Simulation summary

With r2SCAN+rVV10, we obtain for GaEt3 adsorbed on fluorinated β-Ga2O3(010), with 2.9 terminal F and 8.7 bridging F per nm² (molecular adsorption, coverage 0.73 nm⁻²) (remark: the surface is metastable, as it has a lower form; at best metastable, as a reacted form is lower in r2SCAN+rVV10) a shortest bond from adsorbate Ga to surface F of 2.11 Å, a largest Ga-C bond length change, adsorbed minus free molecule of 0.044 Å, a largest C-H bond length change, adsorbed minus free molecule of 0.028 Å and a largest C-C bond length change upon adsorption of -0.010 Å.